[DFT-LDA] Ga3AsSb2(010) (Imm2), 12.9-Å-thick slab: ionization energy = 4.69 eV